Computed values

When a single oxygen vacancy with an added NH unit near the amorphous La₂O₃/amorphous SiO₂ heterointerface (within non-crystalline La₂O₃, 0.5 Å from interface no. 1) is calculated with HISS (remark: one site in one model; the glass itself may hold the carrier; the passivant doesn't stay bonded at the defect; includes a wider rearrangement of the stack; its depth differs with its charge; the same calculation in HSE06 missed its lab check), the transition level above valence band of amorphous La2O3 (0/-2) is 4.71 eV.